First-principles data

## ScZrBi [P4/nmm]
DFT-r2SCAN results
DOS within ~0.2 eV of EF: 0.861 states/eV per atom
G_VRH: 32.79 GPa
Young's modulus (Voigt–Reuss–Hill average): 86.65 GPa
elastic stiffness coefficient c11: 100.1 GPa
elastic stiffness coefficient c12: 66.37 GPa
elastic stiffness coefficient c13: 62.31 GPa